{"formula": "formation of SiN(CH3)2* and an adsorbed chlorine atom from SiClN(CH3)2* on silicon-terminated C49-type TiSi2(021) (Miller indices for a < c < b)", "xc": "rev-vdW-DF2", "remark": "this method missed its lab check", "Ea from the adsorbed reactant [eV]": 0.56}
{"formula": "polar Pca2₁ phase of ZrO2 with 6.25 cat.% Ce", "case": "(001) film at +1% biaxial strain, one quasi-random Zr30Ce2O64 cell, single domain, axis 1 the long one and 3 along the polarization as counted from fluorite", "xc": "PBEsol", "remark": "not checked against measurements", "second-order elastic constant C44 [GPa]": 77, "second-order elastic constant C55 [GPa]": 72, "second-order elastic constant C66 [GPa]": 103}
{"formula": "homogeneous gas reaction ZrF4 + SiH2 → Zr(SiH2F)F3 (bond insertion)", "xc": "PW6B95-D3(BJ)//ωB97X-D3(BJ)", "remark": "the same calculation in ωB97M-V missed its lab check on transition metals' reaction enthalpies", "ΔHr(T = 298 K) [kJ/mol]": -120.4}
{"formula": "tetragonal ZrO2 in P42/nmc with Y at 6.25% and Si at 3.12% of the cation sites and O vacancies at 1.56% of the O sites for charge neutrality", "case": "stress-free, one quasi-random Zr29Y2SiO63 cell", "xc": "r²SCAN+rVV10", "remark": "this method missed its lab check", "one third of the trace of the static dielectric tensor at fixed strain": 36.2, "minimum principal static dielectric constant (clamped, constant strain)": 22.7, "intermediate principal static dielectric constant (strain-clamped)": 41.0, "largest principal low-frequency dielectric constant, clamped (fixed strain)": 45.1}
{"formula": "otherwise clean GaN(10-10)", "case": "reaction CH3* + H* → CH2* + H2(g) (elimination from an adsorbed fragment; the group's H leaves with the other site's H) at two bonded surface atoms (Ga-CH3 and N-H), 1.32 nm² cell", "xc": "HSE06-D3(BJ)//r²SCAN+rVV10", "remark": "not checked against measurements; other bonds change too", "reaction energy including product desorption [eV]": 2.84, "ΔE(ads. products), pre-desorption reaction energy [eV]": 2.76, "desorption energy of the gas-phase product [eV]": 0.09}
{"formula": "reaction MoO2(acac)2* + O* → MoO2(CH3C(O)CC(CH3)O)(acac)* + OH* on Mo(110)", "case": "acac: acetylacetonate", "xc": "r²SCAN+rVV10//rev-vdW-DF2", "remark": "this method puts whole depositions too far uphill; close to its periodic image, so may depend on the cell's size", "reaction energy at infinite separation of the adsorbed species [eV]": -0.19}
{"formula": "the reaction C2H5* → CH3* + CH2* on Rh(211)", "xc": "RPBE//rev-vdW-DF2", "Ea from the adsorbed reactant [eV]": 1.03}
{"formula": "the reaction TaH2(Cp)* → TaH(Cp)* + H* on Si-terminated TaSi2(10-12)", "xc": "rev-vdW-DF2", "remark": "this method missed its lab check; the surface itself rearranges", "Ea from the adsorbed reactant [eV]": 0.26}
{"formula": "an adlayer of CN on Ru(10-15)", "case": "1.35 nm² cell", "xc": "rev-vdW-DF2", "remark": "the surface itself rearranges", "surface work function at 11.8 adsorbates/nm² [eV]": 8.28, "average QTAIM (Bader) charge per adsorbate at 11.8 nm⁻² [e]": -0.64, "surface work function at 14.8 adsorbates/nm² [eV]": 8.33, "average QTAIM (Bader) charge per adsorbate at 14.8 nm⁻² [e]": -0.58, "surface work function at 15.5 adsorbates/nm² [eV]": 8.63, "average QTAIM (Bader) charge per adsorbate at 15.5 nm⁻² [e]": -0.58}
{"formula": "InAs (F-43m) with Be on 6.25% of the In sites (1.1×10²¹ cm⁻³)", "case": "periodic array of neutral dopants, at the undoped r2SCAN+rVV10 lattice, no spin-orbit coupling", "xc": "TASK on r²SCAN geometries", "remark": "not checked against measurements", "valence band maximum relative to the Fermi level [eV]": 0.280, "depth of EF below the CB edge [eV]": 0.999}
{"formula": "α-cristobalite SiO2(101) with 4.9 single silanols per nm²", "case": "band of the O-H stretch of OH bonded to Si (2 modes per cell) at the reacting site before the step Hf-O-H* + HfCl4 → Hf-O-HfCl3* + HCl (earlier: HfCl4 binds at O-H and loses Cl as HCl, then H2O replaces the grafted group's Cl with OH, releasing HCl (three times)), 1.6 nm² cell", "xc": "PBEsol", "average bond length for the stretching mode [Å]": 0.976}
{"formula": "O2/MgO(100) adsorption system with a bare substrate", "case": "coverage 0.71 per nm², intact", "xc": "ωB97M-V//r²SCAN+rVV10", "remark": "not checked against measurements", "Ead (negative values indicate attraction to the surface) [eV]": -0.13}
{"formula": "Ru(acac)3 adsorbed on Al-terminated RuAl(100) precovered with 1.2 acac per nm²", "case": "1.61 nm² cell, acac: acetylacetonate", "xc": "RPBE//rev-vdW-DF2", "remark": "the same calculation in rev-vdW-DF2 missed its lab check on clean surfaces", "adsorption energy, with more negative values meaning stronger binding [eV]": -0.52, "ΔΔE_ads vs. clean surface (positive = weaker binding) [eV]": 0.35}
{"formula": "the gas-phase dissociation AlMe3(SMe2)⁺ → AlMe3⁺ + Me2S", "xc": "ωB97M-V//ωB97X-D3(BJ)", "remark": "not checked against measurements", "0 K dissociation energy [eV]": 1.64}
{"formula": "gas-phase dissociation GaH(OEt) → GaH + OEt", "xc": "ωB97M-V//ωB97X-D3(BJ)", "remark": "not checked against measurements; a structure keeps a stray imaginary mode", "ΔE_diss(0 K) [eV]": 2.19}
{"formula": "first transition state in the aqueous cleavage of the Si-C bond of Si(OH)3-CH2SiH3 (a cluster model of SiC or SiCO) by HF with H3O⁺", "case": "3 further explicit waters, etchant at 1 mol/L, its parts already together, dissociative path; at this point: H transfer", "xc": "B3LYP-D4/C-PCM", "r(Si–C_leaving) [Å]": 1.925, "imaginary frequency magnitude [cm⁻¹]": 768}